First-principles data

TiGe2O6 [C2/c, #15], substitutional Cl on the O site (ClO), Wyckoff position 8f (0.13, 0.48, 0.94), at the chemical potential limit most favorable to the defect
functional: r2SCAN with HSE06 band edges
remark: further charges may be stable
formation energy at the VBM for charge state +1: -2.29 eV
formation energy at the VBM for charge state 0: 1.63 eV
formation energy at the VBM for charge state -1: 5.92 eV

karrooite (magnesium dititanate) [Cmcm, #63], substitutional Li on the Mg site (LiMg)
functional: r2SCAN with HSE06 band edges
remark: further charges may be stable
acceptor level (0/1-) above Ev: 0.96 eV
acceptor level (0/1-) below Ec: 3.52 eV

germanium(II) selenide [Pnma, #62]
functional: r2SCAN+rVV10
energy of exfoliation: 29.7 meV Å⁻²
energy cost per atom of exfoliating a layer: 128 meV/atom
monolayer IP: 5.00 eV
monolayer electron affinity: 3.38 eV

ordered GeSe0.5S0.5 [Pmc21, #26], (012) surface plane, top layer S, then Se and Ge, from the bulk band edges
functional: r2SCAN+rVV10
E_vac − E_CBM: 4.3 eV

Ba2InAlO5 [P63/mmc, #194], (0001) surface plane, top layer Al, then 3 O, from the bulk band edges
functional: HSE06 hybrid DFT
ionization potential (IP): 5.3 eV

2H-barium nickel trioxide [P63/mmc, #194], missing Ba atom (VBa)
functional: r2SCAN with HSE06 band edges
transition level (2+/2-) above Ev: 0.74 eV
transition level (2+/2-) below Ec: 2.51 eV

rutile SnO2 [P42/mnm], N on O's site next to a vacancy of O
functional: HSE06 hybrid DFT
double donor level (2+/1+) above Ev: 1.38 eV
double donor level (2+/1+) below Ec: 1.46 eV

AgAlSiSe4 [I-4, #82], antisite Si on the Al sublattice (SiAl)
functional: r2SCAN+rVV10 with HSE06 band edges
remark: further charges may be stable
300 K emission peak width (FWHM) for capture of a VBM hole by the -1 charge state: 0.41 eV

rhombohedral BaTiO3 [R3m], F on O's site
functional: HSE06 hybrid DFT
remark: further charges may be stable
donor level (1+/0) above Ev: 3.47 eV
donor level (1+/0) below Ec: 0.73 eV

ZnMnCrS4 [Imma, #74], (101) surface plane, top layer half a plane of Mn, then Zn
functional: r2SCAN meta-GGA
work function φ: 4.5 eV

sodium metaphosphate [P-1, #2], missing Na atom (VNa), 2i site at (0.06, 0.25, 0.28)
functional: HSE06 hybrid DFT
remark: further charges may be stable
acceptor level (0/1-) above Ev: 0.94 eV
acceptor level (0/1-) below Ec: 6.26 eV

h-BN [P63/mmc], N on B's site next to interstitial H
functional: HSE06 hybrid DFT
remark: N_B(+2) may not be converged
binding energy of the complex for EF at the VBM (positive if bound): -0.81 eV

C8H7KO2Se [P21/c]
functional: r2SCAN+rVV10
layer thickness between outermost atomic planes: 15.21 Å
basal spacing of the crystal: 14.76 Å
min. interlayer contact length: 2.28 Å

SrZr(PO4)2 [P-1, #2], missing O atom (VO), Wyckoff 2i, x = 0.31, y = 0.9, z = 0.58, growth conditions giving the defect its lowest formation energy
functional: r2SCAN with HSE06 band edges
remark: further charges may be stable
formation energy at the VBM for charge state +2: -4.92 eV
formation energy at the VBM for charge state +1: -1.44 eV
formation energy at the VBM for charge state 0: 1.21 eV

cubic dicalcium germanide, substitutional Y on the Ca site (YCa)
functional: r2SCAN with HSE06 band edges
donor level (1+/0) above Ev: 1.01 eV
donor level (1+/0) below Ec: 0.02 eV

Tl2CS3 [C2/c], (11-1) surface, ending in S over TlS, from the bulk band edges
functional: HSE06 hybrid DFT
ionization potential (IP): 5.7 eV

NaHoSe2 [R-3m], (10-14) surface, ending in NaHoSe2 over NaHoSe2, from the bulk band edges
functional: HSE06 hybrid DFT
remark: 4f levels left out
E_vac − E_CBM: 2.9 eV

ilmenite-type CuVO3 [R-3, #148], (0001) surface plane, top layer Cu, then 3 O
functional: r2SCAN meta-GGA
mean in-plane tensile surface stress: -2.0 N/m

CaCuAs [P63/mmc, #194], substitutional Co on the Cu site (CoCu)
functional: r2SCAN with HSE06 band edges
remark: further charges may be stable
acceptor level (0/1-) above Ev: 0.35 eV
acceptor level (0/1-) below Ec: 0.16 eV

BaCaGeS4 [P21/m, #11], (010) surface plane, top layer half a plane of S, then BaCaGeS2 and 2 S
functional: r2SCAN+rVV10
mean in-plane tensile surface stress: 0.1 N/m

Ti2Co6B [Fm-3m, #225], (110) surface plane, top layer 2 Co, then Ti2Co2B
functional: r2SCAN meta-GGA
mean in-plane tensile surface stress: 2.4 N/m

Ruddlesden-Popper Sr2SnO4 [I4/mmm], Sr vacancy, in the growth that favours it most
functional: r2SCAN with HSE06 band edges
formation energy at the VBM for charge state +1: 2.85 eV
formation energy at the VBM for charge state -1: 4.52 eV
formation energy at the VBM for charge state -2: 5.99 eV

Ba3Hf2TiO9 [P-3m1, #164], (10-10) surface plane, top layer half a plane of O, then BaHfO, 2 O and BaHfO, from the bulk band edges
functional: HSE06 hybrid DFT
E_vac − E_CBM: 3.0 eV

Sr2Bi2O2Se3 [C2/m], Sr on Bi's site
functional: HSE06 hybrid DFT
acceptor level (0/1-) above Ev: 0.00 eV
acceptor level (0/1-) below Ec: 1.69 eV